- Ba2Hg6ScCr3Os4O24 (R-3): r²SCAN+rVV10 heat of formation -1.57 eV per atom
- Ba2CuInS4 (C222): r²SCAN average volume per atom 24.6 Å³ per atom
- Ba2SnGeO6 (R-3m): r²SCAN average volume per atom 13.4 Å³ per atom
- Ta11Au2C9 (R3m): r²SCAN average volume per atom 12.5 Å³ per atom
- CsCl-type CsAu (Pm-3m): r²SCANh total magnetic moment per atom 0.00 μ_B/atom
- TaNb2N5 (Cmcm): r²SCANh heat of formation -1.16 eV per atom
- Th2C3 (I-43d): r²SCAN average volume per atom 15.7 Å³ per atom
- Ti3Nb2Mn6Zn (P-1): r²SCAN total magnetic moment per atom 0.00 μ_B/atom
- CoCu7 (Fm-3m): r²SCAN ρ 9.09 g/cc, ΔE vs. competing phases 66 meV atom⁻¹, cohesive energy (E_coh) 3.93 eV per atom, DOS(E_F) 0.31 per eV per atom
- Ga2SiO3 (P-31m): r²SCAN heat of formation -1.82 eV per atom
- Se4Br2 (C2): r²SCAN+rVV10 ΔE vs. competing phases 15 meV atom⁻¹
- Be2BCN (Pmmn): r²SCAN heat of formation -0.47 eV per atom
- Ni2VO4 (Cmmm): r²SCAN+U heat of formation -1.68 eV per atom
- AuCrSnTe5 (Pm): r²SCAN+rVV10 average volume per atom 29.0 Å³ per atom
- Cs2MgNbTe4 (I-42m): r²SCAN average volume per atom 39.9 Å³ per atom
- NiFe3O5F (P2): r²SCAN+U max. atomic moment 3.89 Bohr magnetons, magnetization 0.00 T, energetic preference for ferromagnetism over the lowest-lying alternative ordering -195.5 meV per magnetic atom
- Na3Ni7Al6O24 (Amm2): r²SCAN (remark: the magnetic order is undecided) total magnetic moment per atom 0.07 μ_B/atom
- Gd3Y5O12 (P1): r²SCAN (remark: not an altermagnet) spin polarisation of the current along its most favourable direction 0.00 %, largest altermagnetic band splitting 0.00 eV, average altermagnetic (AM) splitting of opposite-spin bands 0.000 eV
- Th2BeSi (R3m), NSP calculation: r²SCAN average volume per atom 23.9 Å³ per atom
- Mg2Sc2Te5 (Cm): r²SCAN+rVV10 total magnetic moment per atom 0.00 μ_B/atom
- ZrTa2N2 (R-3m): PBEsol heat of formation -1.33 eV per atom
- HfFe (Pm-3m): r²SCAN K_0 157 GPa
- Co4PdS5 (I-4): PBEsol ρ 5.73 g/cc, ΔE vs. competing phases 137 meV atom⁻¹, DOS(E_F) 0.85 per eV per atom
- Mn3N (Amm2): r²SCAN max. atomic moment 3.86 Bohr magnetons, magnetization 0.00 T, absolute spin polarisation at the Fermi level 0.00 %